DFT results

| Formula | Space group | Case | Theory | Result |
|---|---|---|---|---|
| Hg<sub>2</sub>CdS<sub>3</sub> | Cc, monoclinic | - | AMSET without the carriers' screening of phonons (r2SCAN's bands fitted to HSE06's, with spin-orbit coupling) | share of polar phonons in the pure crystal's scattering of electrons at 600 K 95 %; ratio of the best axis's peak power factor with electrons at 600 K by AMSET to the worst axis's at that doping 1.0; peak power factor with electrons at 600 K by AMSET along the best axis 3.2 μW/(cm K²); conductivity with 10¹⁹ electrons per cm³ at 600 K by AMSET 200 S/cm; mobility with 10¹⁹ electrons per cm³ at 600 K by AMSET 125 cm²/(V s) |
| BiGaSe3 | P21/m | - | AMSET without the carriers' screening of phonons (r2SCAN's bands fitted to HSE06's, with spin-orbit coupling) | share of polar phonons in the pure crystal's scattering of electrons at 600 K 88 %; ratio of the best axis's peak power factor with electrons at 600 K by AMSET to the worst axis's at that doping 14.2; peak power factor with electrons at 600 K by AMSET along the best axis 9.9 μW/(cm K²); conductivity with 10¹⁹ electrons per cm³ at 600 K by AMSET 21 S/cm; mobility with 10¹⁹ electrons per cm³ at 600 K by AMSET 13 cm²/(V s) |
| K<sub>3</sub>As | P6<sub>3</sub>/mmc, hexagonal | - | AMSET without the carriers' screening of phonons (r2SCAN's bands fitted to HSE06's, with spin-orbit coupling) | share of polar phonons in the pure crystal's scattering of electrons at 600 K 99 %; ratio of the best axis's peak power factor with electrons at 600 K by AMSET to the worst axis's at that doping 1.3; peak power factor with electrons at 600 K by AMSET along the best axis 3.1 μW/(cm K²); conductivity with 10¹⁹ electrons per cm³ at 600 K by AMSET 69 S/cm; mobility with 10¹⁹ electrons per cm³ at 600 K by AMSET 43 cm²/(V s) |
| K<sub>2</sub>Mg<sub>2</sub>Si<sub>2</sub>O<sub>7</sub> | P-31m, trigonal | - | AMSET without the carriers' screening of phonons (r2SCAN's bands fitted to HSE06's, with spin-orbit coupling) | share of polar phonons in the pure crystal's scattering of electrons at 600 K 98 %; ratio of the best axis's peak power factor with electrons at 600 K by AMSET to the worst axis's at that doping 1.0; peak power factor with electrons at 600 K by AMSET along the best axis 1.5 μW/(cm K²); conductivity with 10¹⁹ electrons per cm³ at 600 K by AMSET 18 S/cm; mobility with 10¹⁹ electrons per cm³ at 600 K by AMSET 11 cm²/(V s) |
| Ca2P2Se6 | P21/c | - | AMSET without the carriers' screening of phonons (r2SCAN's bands fitted to HSE06's, with spin-orbit coupling) | share of polar phonons in the pure crystal's scattering of electrons at 600 K 98 %; ratio of the best axis's peak power factor with electrons at 600 K by AMSET to the worst axis's at that doping 2.4; peak power factor with electrons at 600 K by AMSET along the best axis 7.3 μW/(cm K²); conductivity with 10¹⁹ electrons per cm³ at 600 K by AMSET 3 S/cm; mobility with 10¹⁹ electrons per cm³ at 600 K by AMSET 2 cm²/(V s) |
| Cu2ZnSnS4 | I-4 | - | AMSET without the carriers' screening of phonons (r2SCAN's bands fitted to HSE06's, with spin-orbit coupling) | share of polar phonons in the pure crystal's scattering of electrons at 600 K 93 %; ratio of the best axis's peak power factor with electrons at 600 K by AMSET to the worst axis's at that doping 1.2; peak power factor with electrons at 600 K by AMSET along the best axis 7.8 μW/(cm K²); conductivity with 10¹⁹ electrons per cm³ at 600 K by AMSET 214 S/cm; mobility with 10¹⁹ electrons per cm³ at 600 K by AMSET 133 cm²/(V s) |
| β-GaSe | P6<sub>3</sub>/mmc, hexagonal | - | AMSET without the carriers' screening of phonons (r2SCAN's bands fitted to HSE06's, with spin-orbit coupling) | share of polar phonons in the pure crystal's scattering of electrons at 600 K 89 %; ratio of the best axis's peak power factor with electrons at 600 K by AMSET to the worst axis's at that doping 1.3; peak power factor with electrons at 600 K by AMSET along the best axis 50.9 μW/(cm K²); conductivity with 10¹⁹ electrons per cm³ at 600 K by AMSET 70 S/cm; mobility with 10¹⁹ electrons per cm³ at 600 K by AMSET 44 cm²/(V s) |
| GeSiS4 | I-4 | - | AMSET without the carriers' screening of phonons (r2SCAN's bands fitted to HSE06's, with spin-orbit coupling) | share of polar phonons in the pure crystal's scattering of electrons at 600 K 98 %; ratio of the best axis's peak power factor with electrons at 600 K by AMSET to the worst axis's at that doping 2.1; peak power factor with electrons at 600 K by AMSET along the best axis 5.3 μW/(cm K²); conductivity with 10¹⁹ electrons per cm³ at 600 K by AMSET 10 S/cm; mobility with 10¹⁹ electrons per cm³ at 600 K by AMSET 6 cm²/(V s) |
| Bi<sub>2</sub>OS<sub>2</sub> | C2/m, monoclinic | - | AMSET without the carriers' screening of phonons (r2SCAN's bands fitted to HSE06's, with spin-orbit coupling) | share of polar phonons in the pure crystal's scattering of electrons at 600 K 90 %; ratio of the best axis's peak power factor with electrons at 600 K by AMSET to the worst axis's at that doping 1000; peak power factor with electrons at 600 K by AMSET along the best axis 22.9 μW/(cm K²); conductivity with 10¹⁹ electrons per cm³ at 600 K by AMSET 16 S/cm; mobility with 10¹⁹ electrons per cm³ at 600 K by AMSET 10 cm²/(V s) |
| Ag<sub>2</sub>CdSiTe<sub>4</sub> | I-4, tetragonal | temperature: 600, bands: hse06, carriers: electrons, doping: 19 | AMSET without the carriers' screening of phonons (r2SCAN's bands fitted to HSE06's, with spin-orbit coupling) | share of polar phonons in the pure crystal's scattering of electrons at 600 K 90 %; rate at which polar phonons scatter electrons in the pure crystal at 600 K 37.8 per ps; Seebeck coefficient with 10¹⁹ electrons per cm³ at 600 K by AMSET -166 μV/K |
| ZnAlAsS | R3m, rhombohedral | - | AMSET without the carriers' screening of phonons (r2SCAN's bands fitted to HSE06's, with spin-orbit coupling) | share of polar phonons in the pure crystal's scattering of electrons at 600 K 97 %; ratio of the best axis's peak power factor with electrons at 600 K by AMSET to the worst axis's at that doping 1.1; peak power factor with electrons at 600 K by AMSET along the best axis 7.2 μW/(cm K²); conductivity with 10¹⁹ electrons per cm³ at 600 K by AMSET 131 S/cm; mobility with 10¹⁹ electrons per cm³ at 600 K by AMSET 82 cm²/(V s) |
| monoclinic Ga<sub>2</sub>S<sub>3</sub> | Cc, monoclinic | - | AMSET without the carriers' screening of phonons (r2SCAN's bands fitted to HSE06's, with spin-orbit coupling) | share of polar phonons in the pure crystal's scattering of electrons at 600 K 96 %; ratio of the best axis's peak power factor with electrons at 600 K by AMSET to the worst axis's at that doping 1.9; peak power factor with electrons at 600 K by AMSET along the best axis 4.1 μW/(cm K²); conductivity with 10¹⁹ electrons per cm³ at 600 K by AMSET 48 S/cm; mobility with 10¹⁹ electrons per cm³ at 600 K by AMSET 30 cm²/(V s) |
| HfSnO<sub>4</sub> | Cmmm, orthorhombic | - | AMSET without the carriers' screening of phonons (r2SCAN's bands fitted to HSE06's, with spin-orbit coupling) | share of polar phonons in the pure crystal's scattering of electrons at 600 K 99 %; ratio of the best axis's peak power factor with electrons at 600 K by AMSET to the worst axis's at that doping 1.6; peak power factor with electrons at 600 K by AMSET along the best axis 2.1 μW/(cm K²); conductivity with 10¹⁹ electrons per cm³ at 600 K by AMSET 31 S/cm; mobility with 10¹⁹ electrons per cm³ at 600 K by AMSET 19 cm²/(V s) |
| Tl<sub>2</sub>Cu<sub>2</sub>ZrTe<sub>4</sub> | C222, orthorhombic | - | AMSET without the carriers' screening of phonons (r2SCAN's bands fitted to HSE06's, with spin-orbit coupling) | share of polar phonons in the pure crystal's scattering of electrons at 600 K 97 %; ratio of the best axis's peak power factor with electrons at 600 K by AMSET to the worst axis's at that doping 1.7; peak power factor with electrons at 600 K by AMSET along the best axis 8.1 μW/(cm K²); conductivity with 10¹⁹ electrons per cm³ at 600 K by AMSET 21 S/cm; mobility with 10¹⁹ electrons per cm³ at 600 K by AMSET 13 cm²/(V s) |
| Cu<sub>2</sub>MgSiS<sub>4</sub> | Pmn2<sub>1</sub>, orthorhombic | - | AMSET without the carriers' screening of phonons (r2SCAN's bands fitted to HSE06's, with spin-orbit coupling) | share of polar phonons in the pure crystal's scattering of electrons at 600 K 91 %; ratio of the best axis's peak power factor with electrons at 600 K by AMSET to the worst axis's at that doping 8.9; peak power factor with electrons at 600 K by AMSET along the best axis 20.5 μW/(cm K²); conductivity with 10¹⁹ electrons per cm³ at 600 K by AMSET 69 S/cm; mobility with 10¹⁹ electrons per cm³ at 600 K by AMSET 43 cm²/(V s) |
| stannite CuZn2InS4 | I-42m | - | AMSET without the carriers' screening of phonons (r2SCAN's bands fitted to HSE06's, with spin-orbit coupling) | share of polar phonons in the pure crystal's scattering of electrons at 600 K 96 %; ratio of the best axis's peak power factor with electrons at 600 K by AMSET to the worst axis's at that doping 1.1; peak power factor with electrons at 600 K by AMSET along the best axis 4.7 μW/(cm K²); conductivity with 10¹⁹ electrons per cm³ at 600 K by AMSET 125 S/cm; mobility with 10¹⁹ electrons per cm³ at 600 K by AMSET 78 cm²/(V s) |
| TlBiS2 | R-3m | - | AMSET without the carriers' screening of phonons (r2SCAN's bands fitted to HSE06's, with spin-orbit coupling) | share of polar phonons in the pure crystal's scattering of electrons at 600 K 98 %; ratio of the best axis's peak power factor with electrons at 600 K by AMSET to the worst axis's at that doping 1.1; peak power factor with electrons at 600 K by AMSET along the best axis 9.5 μW/(cm K²); conductivity with 10¹⁹ electrons per cm³ at 600 K by AMSET 88 S/cm; mobility with 10¹⁹ electrons per cm³ at 600 K by AMSET 55 cm²/(V s) |
| CdGaSbS | R3m, rhombohedral | - | AMSET without the carriers' screening of phonons (r2SCAN's bands fitted to HSE06's, with spin-orbit coupling) | share of polar phonons in the pure crystal's scattering of electrons at 600 K 96 %; ratio of the best axis's peak power factor with electrons at 600 K by AMSET to the worst axis's at that doping 1.6; peak power factor with electrons at 600 K by AMSET along the best axis 9.7 μW/(cm K²); conductivity with 10¹⁹ electrons per cm³ at 600 K by AMSET 235 S/cm; mobility with 10¹⁹ electrons per cm³ at 600 K by AMSET 147 cm²/(V s) |
| MgCd<sub>2</sub>O<sub>3</sub> | Cmc2<sub>1</sub>, orthorhombic | - | AMSET without the carriers' screening of phonons (r2SCAN's bands fitted to HSE06's, with spin-orbit coupling) | share of polar phonons in the pure crystal's scattering of electrons at 600 K 81 %; ratio of the best axis's peak power factor with electrons at 600 K by AMSET to the worst axis's at that doping 1.1; peak power factor with electrons at 600 K by AMSET along the best axis 2.6 μW/(cm K²); conductivity with 10¹⁹ electrons per cm³ at 600 K by AMSET 43 S/cm; mobility with 10¹⁹ electrons per cm³ at 600 K by AMSET 27 cm²/(V s) |
| MgHg2Cd2Te5 | I-4m2 | - | AMSET without the carriers' screening of phonons (r2SCAN's bands fitted to HSE06's, with spin-orbit coupling) | share of polar phonons in the pure crystal's scattering of electrons at 600 K 97 %; ratio of the best axis's peak power factor with electrons at 600 K by AMSET to the worst axis's at that doping 1.2; peak power factor with electrons at 600 K by AMSET along the best axis 3.9 μW/(cm K²); conductivity with 10¹⁹ electrons per cm³ at 600 K by AMSET 276 S/cm; mobility with 10¹⁹ electrons per cm³ at 600 K by AMSET 172 cm²/(V s) |
| shirokshinite (KNaMg<sub>2</sub>Si<sub>4</sub>O<sub>10</sub>F<sub>2</sub>) | - | - | AMSET without the carriers' screening of phonons (r2SCAN's bands fitted to HSE06's, with spin-orbit coupling) | share of polar phonons in the pure crystal's scattering of electrons at 600 K 98 %; ratio of the best axis's peak power factor with electrons at 600 K by AMSET to the worst axis's at that doping 1.5; peak power factor with electrons at 600 K by AMSET along the best axis 1.2 μW/(cm K²); conductivity with 10¹⁹ electrons per cm³ at 600 K by AMSET 8 S/cm; mobility with 10¹⁹ electrons per cm³ at 600 K by AMSET 5 cm²/(V s) |
| AgGaSeS | Cc | - | AMSET without the carriers' screening of phonons (r2SCAN's bands fitted to HSE06's, with spin-orbit coupling) | share of polar phonons in the pure crystal's scattering of electrons at 600 K 94 %; ratio of the best axis's peak power factor with electrons at 600 K by AMSET to the worst axis's at that doping 1.1; peak power factor with electrons at 600 K by AMSET along the best axis 4.8 μW/(cm K²); conductivity with 10¹⁹ electrons per cm³ at 600 K by AMSET 157 S/cm; mobility with 10¹⁹ electrons per cm³ at 600 K by AMSET 98 cm²/(V s) |
| NaSb<sub>3</sub>O<sub>4</sub>Cl<sub>2</sub> | Amm2, orthorhombic | - | AMSET without the carriers' screening of phonons (r2SCAN's bands fitted to HSE06's, with spin-orbit coupling) | share of polar phonons in the pure crystal's scattering of electrons at 600 K 95 %; ratio of the best axis's peak power factor with electrons at 600 K by AMSET to the worst axis's at that doping 357.8; peak power factor with electrons at 600 K by AMSET along the best axis 4.6 μW/(cm K²); conductivity with 10¹⁹ electrons per cm³ at 600 K by AMSET 9 S/cm; mobility with 10¹⁹ electrons per cm³ at 600 K by AMSET 5 cm²/(V s) |
| stannite-type Cu<sub>2</sub>CdSiTe<sub>4</sub> | - | temperature: 600, carriers: electrons, doping: 19 | DFT (r2SCAN) | share of polar phonons in the pure crystal's scattering of electrons at 600 K 84 %; rate at which polar phonons scatter electrons in the pure crystal at 600 K 31.1 per ps; conductivity with 10¹⁹ electrons per cm³ at 600 K by AMSET 228 S/cm; electrons' deformation potential 5.0 eV; electronic permittivity, as AMSET was given it 10.8; static permittivity, as AMSET was given it 12.7 |